r2SCAN with half a core hole gives an O atom (neighbours Ga at 1.89 Å (which has 4 O), Ga at 1.90 Å (4 O), Ga at 1.97 Å (4 O); 3.83 Å from the defect) at an O vacancy (charge +2; the missing O was bonded to 2 In and 1 Ga; nearest metals In at 2.5 Å, Ga at 3.0 Å, In at 3.0 Å, Zn at 3.1 Å and In at 3.3 Å) in a-InGaZnO₄ at a low density of 5.53 g/cm³ (remark: such values missed their lab check; a learned potential made the glass) a change in oxygen K-edge X-ray absorption onset energy from that of the same atom without the defect of 0.80 eV and an O K-edge XANES centroid shift (same atom, with defect minus without) of 0.08 eV.